Computed values

As₂Te₃ (P1̄), Bi-on-Te substitution (BiTe) (6-fold site), 1-in-21 replacement | r2SCAN+D3(BJ) | calculated widest gap near the Fermi level 0.242 eV | calculated gap between filled and empty levels 0.000 eV; vs experiment: undoped As2Te3 (amorphous): optical gap = 0.82 eV (298 K, Tauc gap)
KLa2TaO6 (R3), neutral Ta-on-La antisite (site 2 of 2), 30-atom cell | HSE (remark: doubtful: the moment doesn't fit the electron count, so bands are partly filled on this k-mesh) | calculated widest gap near the Fermi level 3.396 eV | calculated gap between filled and empty levels 0.000 eV | net spin moment of the cell 1 μB | largest spin moment on one atom 0.591 μB
SnCdK₂S₄ (C2), neutral missing S atom (VS) (site 1 of 2), 32-site supercell | r2SCAN+rVV10 | calculated widest gap near the Fermi level 2.106 eV | calculated gap between filled and empty levels 2.106 eV; vs experiment: undoped SnCdK2S4 (monoclinic): band gap = 2.2 eV
SnPb₄Te₅ (Immm), neutral Cu interstitial defect (Cuᵢ), 30-site supercell | GGA-PBEsol | calculated widest gap near the Fermi level 0.380 eV | calculated gap between filled and empty levels 0.000 eV; vs experiment: Pb0.8Sn0.2Te (alloy, Fm-3m): band gap = 0.21 eV (300 K, p-type, electrolyte contact, near-surface region, capacitance-voltage extrapolation)
TiYSi₂O₇ (C2) | HSE (remark: doubtful) | calculated widest gap near the Fermi level 3.270 eV
NbAg₃Se₂Te₂ (Cmm2), neutral Ag-on-Nb antisite defect (AgNb), 32-site supercell | HSE (remark: doubtful: the moment doesn't fit the electron count, so bands are partly filled on this k-mesh) | calculated widest gap near the Fermi level 1.084 eV | calculated gap between filled and empty levels 0.000 eV | net spin moment of the cell 2.75 μB | largest spin moment on one atom 0.394 μB
Bi₂ScLaO₆ (R3), N-on-O substitution (NO) (site 2 of 2), 1-in-24 replacement | HSE12 | calculated widest gap near the Fermi level 2.657 eV | calculated gap between filled and empty levels 2.657 eV | net spin moment of the cell 1 μB | largest spin moment on one atom 0.683 μB
Mg2CdZnTe4 (Cm), Sb substituting for Te (next to 2 Cd, 1 Mg and 1 Zn), 1 in 16 | HSE | calculated widest gap near the Fermi level 1.547 eV | calculated gap between filled and empty levels 0.000 eV
Al₂Na₂SSe₃ (C2) | MN15 | calculated widest gap near the Fermi level 5.256 eV | calculated gap between filled and empty levels 5.256 eV
SnGe₂Te₃ (P3m1), neutral missing Ge atom (VGe) (site 1 of 2), 24-site supercell | HSE | calculated widest gap near the Fermi level 0.461 eV | calculated gap between filled and empty levels 0.000 eV
Ag₃RbBr₆ (P1), Cl-on-Br substitution (ClBr) (site 2 of 6), 16.7% Cl doping | HISS (remark: doubtful: the cells may differ in a second way, such as a distortion that only some of them made, so their differences needn't come from the stated change) | calculated widest gap near the Fermi level 2.917 eV | calculated gap between filled and empty levels 0.948 eV
AuMnO₃ (P2₁/m), neutral Au self-interstitial (Auᵢ), 30-site supercell | r2SCAN+rVV10 (remark: not the ground state) | calculated widest gap near the Fermi level 0.364 eV | calculated gap between filled and empty levels 0.364 eV
AlInSc₄N₆ (Pmm2), C-on-N substitution (CN) (site 1 of 6), 1-in-24 replacement | HSE | calculated widest gap near the Fermi level 0.711 eV | calculated gap between filled and empty levels 0.711 eV | net spin moment of the cell 1 μB | largest spin moment on one atom 0.462 μB
SrBaS₂O₈ (P3̄m1) | DD-r2SCANH | calculated widest gap near the Fermi level 9.396 eV | calculated gap between filled and empty levels 9.396 eV
Li₂CsBr₃ (P4̄m2) | GGA-PBEsol | calculated widest gap near the Fermi level 4.572 eV | calculated gap between filled and empty levels 4.572 eV
ScSbSe₃, isolated sheet | HSE | calculated widest gap near the Fermi level 1.308 eV | calculated gap between filled and empty levels 1.308 eV
bixbyite In2O3 (Ia-3), Co substituting for In (site 1 of 2), 1 in 16 | HSE (remark: doubtful: a hybrid seldom loses a moment, so this one has probably kept a false state from its start) | calculated widest gap near the Fermi level 2.728 eV | calculated gap between filled and empty levels 2.728 eV | net spin moment of the cell 0.000 μB | largest spin moment on one atom 0.000 μB; vs experiment: undoped In2O3 (Ia-3): band gap = 2.7 eV (300 K, indirect)
Ti₂HfBa₃O₉ (P3̄m1), Sb-on-Ti substitution (SbTi), 1-in-6 replacement | GGA-PBEsol (remark: doubtful: the moment doesn't fit the electron count, so bands are partly filled on this k-mesh) | calculated widest gap near the Fermi level 2.498 eV | calculated gap between filled and empty levels 0.000 eV
Ba2YAuO6 (Fm-3m) | r²SCAN | calculated widest gap near the Fermi level 2.141 eV | calculated gap between filled and empty levels 2.141 eV
NbAlO₄ (C2/c), neutral Nb-on-Al antisite defect (NbAl), 24-site supercell | HSE12s (remark: doubtful: a hybrid seldom loses a moment, so this one has probably kept a false state from its start) | calculated widest gap near the Fermi level 3.139 eV | calculated gap between filled and empty levels 0.764 eV | net spin moment of the cell 0.000 μB | largest spin moment on one atom 0.709 μB
α-NiMoO4 (C2/m), Nb substituting for Mo (site 1 of 2), 1 in 4 | DD-r2SCANH | calculated widest gap near the Fermi level 2.794 eV | net spin moment of the cell 7 μB | largest spin moment on one atom 1.717 μB; vs experiment: undoped NiMoO4 (C2/m): band gap = 2.2 eV
ZnN₂F₂ (C2/m) | rVV10 | calculated widest gap near the Fermi level 4.485 eV | calculated gap between filled and empty levels 4.485 eV
2H-CuScO₂ (P6₃/mmc), Nb-on-Cu substitution (NbCu), 1-in-8 replacement | DD-r2SCANH | calculated widest gap near the Fermi level 0.609 eV | calculated gap between filled and empty levels 0.609 eV | net spin moment of the cell 2 μB; vs experiment: undoped CuScO2 (phase not stated): band gap = 3.5 eV
CsRbK2OI2 (I4mm), neutral Cs-on-Rb antisite, 35-atom cell | r2SCAN+D3(BJ) | calculated widest gap near the Fermi level 1.903 eV | calculated gap between filled and empty levels 1.903 eV